Crystal; System; Functional; Remark; Result
interfacial Cu in the Ru(0001)/N-TiN(111) coincidence interface (N-terminated TiN); one solute atom per 1.01 nm², with TiN strained 0.3% and 0.3% to fit a 16:13 surface-cell match at 13.9° rotation; r²SCAN; "not checked against measurements; an idealized interface, with no sites tried inside the TiN"; minimum segregation energy over all sites, relative to a substitutional site in bulk Ru (negative if bound) -0.79 eV
P at the coincidence interface of Ru(0001) with β-Si3N4(0001); one solute atom per 1.58 nm², with Si3N4 strained 2.6% and 2.6% to fit a 25:3 surface-cell match at 30° rotation; PBEsol; "not checked against measurements; an idealized interface, with no sites tried inside the Si3N4"; minimum segregation energy over all sites, relative to a substitutional site in bulk Ru (negative if bound) -1.91 eV
W solute at the (11-21)[1-100] symmetrical tilt grain boundary in hcp Ru; solute replacing Ru at 0.7 Å from the GB plane, coverage of 1 atom per 0.84 nm²; r²SCAN; this method missed its lab check; solute segregation energy, referenced to a substitutional site in bulk Ru (negative values favour segregation) -0.15 eV
tantalum at the coincidence-lattice interface between Ru(0001) and the O-terminated (0001) face of α-quartz SiO2; on the most strongly compressed Ru site, 0.82 nm²/solute, 13:4 matched surface cells, rotated 13.9°, SiO2 strained by -0.9%/-0.9%; r²SCAN; "not checked against measurements; an idealized interface, with no sites tried inside the SiO2; a lower, rearranged form isn't counted"; solute segregation energy, referenced to a substitutional site in bulk Ru (negative values favour segregation) -1.85 eV
Co at the coincidence interface between Ru(0001) and bilayer graphene; area per solute 0.82 nm², commensurate at 13:16 surface cells, twist angle of 13.9°, in-plane strains of -1% and -1% in the graphene; rev-vdW-DF2; "not checked against measurements; an idealized interface, with no sites tried inside the graphene"; minimum segregation energy over all sites, relative to a substitutional site in bulk Ru (negative if bound) -0.36 eV
copper segregated at the Ru(0001)∥Si-terminated 3C-SiC(111) coincidence interface; one solute atom per 0.76 nm², with SiC strained 1.4% and 1.4% to fit a 4:3 surface-cell match at 30° rotation; RPBE; "not checked against measurements; an idealized interface, with no sites tried inside the SiC"; minimum segregation energy over all sites, relative to a substitutional site in bulk Ru (negative if bound) -0.68 eV
interfacial Zn in the Ru(0001)/bcc-Ta(110) coincidence-lattice supercell; areal solute density 1/0.76 nm⁻², commensurate 6:5 surface cells, θ = 19.5°, ε(Ta) = 0.2%, -1.8%; PBEsol; "not checked against measurements; an idealized interface, with no sites tried inside the Ta"; minimum segregation energy over all sites, relative to a substitutional site in bulk Ru (negative if bound) -0.44 eV
Mo at the coincidence interface of Ru(0001) with Al-terminated α-Al2O3(0001); one solute atom per 0.76 nm², matched at 3:1 surface cells, rotated by 30°, Al2O3 strained by -1.6% and -1.6%; PBEsol; "not checked against measurements; an idealized interface, with no sites tried inside the Al2O3; the cell's two interfaces act on each other across the thin layer"; minimum segregation energy over all sites, relative to a substitutional site in bulk Ru (negative if bound) -0.34 eV